With r²SCAN, we obtain for an In atom (neighbours O at 1.99, 2.03, 2.07 and 2.15 Å; nearest metal Ga at 2.90 Å; 4.58 Å from the defect) at an O vacancy (charge +1; the missing O was bonded to 1 In, 1 Ga and 1 Zn; nearest metals Zn at 1.9 Å, In at 2.1 Å, Ga at 2.1 Å, Ga at 3.1 Å and Zn at 3.7 Å) in amorphous InGaZnO4 of low density (4.75 g/cm³) (remark: a learned potential made the glass; this form is never the stable one in HSE06) a net s spin on the atom (in its PAW sphere) of 0.001 electrons, a net p spin on the atom (in its PAW sphere) of 0.001 electrons and a net d spin on the atom (in its PAW sphere) of 0.001 electrons.
With LAK on r2SCAN geometries, we obtain for a Ga atom (neighbours O at 1.81, 1.88 and 1.90 Å; nearest metal Zn at 2.92 Å; 1.73 Å from the defect) with the most spin in its sphere at an O vacancy (charge +1; the missing O was bonded to 2 Ga and 1 Zn; nearest metals Ga at 1.7 Å, Ga at 1.8 Å, Zn at 2.0 Å, Ga at 2.7 Å and Zn at 3.4 Å) in a-In–Ga–Zn–O with cation ratio In:Ga:Zn = 1:3:2 (remark: a learned potential made the glass; this form is never the stable one in HSE06) a net s spin on the atom (in its PAW sphere) of 0.086 electrons, a net p spin on the atom (in its PAW sphere) of 0.103 electrons and a net d spin on the atom (in its PAW sphere) of 0.008 electrons.